DFT results

- Cu3 P1 S4 [No. 26]: GGA-PBEsol theoretical band gap 0.00 eV
- Al3 As2 P1 [No. 156], 3 GPa: GFN1-xTB (tight binding) V/N 20.7 Å^3/atom
- Br6 K2 Pb1 Sn1 [No. 123], 0.5 GPa: GGA-PBE volumetric strain -2.465 %
- Al1 Ga1 In6 N8 [No. 6], -1.5% equibiaxial strain in (001): DFT-LDA theoretical band gap 0.00 eV
- Al3 Ga1 In2 N4 P2 [No. 1], +3.6% equibiaxial strain in (001): GGA-PBE electron effective mass m* 0.12 m₀
- cubic perovskite SrNbO3 [Pm-3m]: PW91 density of electronic states g(E) within roughly 0.2 eV on either side of the Fermi level 0.238 states/eV per atom
- Ge1 Pd1 Ru1 Si1 [No. 31]: SevenNet-0 (machine-learned potential) polycrystalline shear modulus in the Voigt-Reuss-Hill approximation 37.79 GPa, Hill-averaged Young's modulus 104.6 GPa, Voigt-Reuss-Hill Poisson ratio ν$_{VRH}$ 0.384, isotropic aggregate V$_P$ 4.858 km s⁻¹, speed of sound (shear waves, polycrystal) 2.108 km s⁻¹, Θ$_D$ (elastic) 287.2 K
- PtRu5 [P-3m1]: GGA-PBE theoretical band gap 0.00 eV